First-principles data

compound & symmetry & method & ΔE_f [eV atom⁻¹] \\
\hline
Ge₃As₄ & P6₃/m, hexagonal & SevenNet-0 (machine-learned potential) & 0.1 \\